Calculated properties

Crystal  Functional  Remark  Result
a-(ZnO)0.73(WO3)0.212(In2O3)0.032(Ga2O3)0.026  r²SCAN  a learned potential made the glass  static dielectric constant 13.9
a-(La2O3)0.562(TiO2)0.281(HfO2)0.156  r2SCAN with HSE06's shift  a learned potential made the glass  computed optical band gap (Tauc) 4.77 eV; n(633 nm) 2.083
a-(Ta2O5)0.52(Bi2O3)0.3(Nb2O5)0.18  r2SCAN with HSE06's shift  a learned potential made the glass  computed optical band gap (Tauc) 4.18 eV; n(633 nm) 2.165
a-(SiO2)0.726(Y2O3)0.191(Al2O3)0.083  r²SCAN  a learned potential made the glass  static dielectric constant 8.43